A (110)-cut slab of Y2PtIn (thickness: approx. 10 Å, indexing: ordered cell, substitution: Ga for outermost In) was studied in PBEsol, where its computed band gap equals 0.00 eV. Within PBEsol, the point defect Ta_Cd in stannite Cu2CdSiTe4 [No. 121] (dopant: Ta, 20%) (remark: doubtful) is found to have a net spin magnetisation per cell of 0.498 μB and a maximum spin magnetic moment on a single atom of 0.188 μB. Within PBEsol, a (110)-cut slab of Ta5Mo4Co (thickness of about 9 Å, with substitution of the outermost Co by Pt) is found to have a computed band gap of 0.00 eV. Within r2SCAN, the point defect Cd_Ag in stannite-type AZTS (sublattice concentration 1/8) is found to have a substitution energy of -0.22 eV. The (100) face of tetragonal BaNiZnAs2 [No. 119] (8.2-Å-thick slab) was studied in PBEsol, where its electron work function equals 3.88 eV. The point defect Mn_Fe in rhombohedral Ca2LaFeO6 [No. 148] (sublattice concentration 1/4) was studied in PBEsol (remark: not the ground state), where its substitution energy equals -0.80 eV. The neutral point defect Mn_Ga in trigonal MoMnGaN [No. 164] (supercell size: 32 atoms, reference: pure elements) was studied in AM05 (remark: doubtful: it includes the strain energy of another functional's geometry), where its formation energy E_f equals 0.94 eV. The point defect Sn_C (site 6 of 6) in monoclinic GeSiC3 [No. 8] (sublattice concentration 1/18) was studied in PBEsol, where its substitution energy equals 0.65 eV. Within HSE12s, hexagonal Cu3Sn [No. 194] is found to have a N(E) within ~0.4 eV of E_F of 0.205 states/eV per atom. A neutral Sc vacancy (next to 6 Br) in Sc7NiBr12 [R-3] (40-atom cell) was studied in HSE06, where its computed width of the largest electronic gap close to E_F equals 0.581 eV, its computed energy of the lowest unoccupied state relative to the highest occupied state equals 0.000 eV, its net spin magnetisation per cell equals 1 μB and its maximum spin magnetic moment on a single atom equals 0.079 μB. The neutral point defect V_O (site 1 of 4) in orthorhombic BaCaSn2O6 [No. 31] (supercell size: 40 atoms, reference: pure elements) was studied in r2SCAN+rVV10, where its formation energy E_f equals 4.63 eV. The (11-20) face of trigonal LaZrNi2Ge2 [No. 164] (6.3-Å-thick slab) was studied in rev-vdW-DF2, where its electron work function equals 4.10 eV.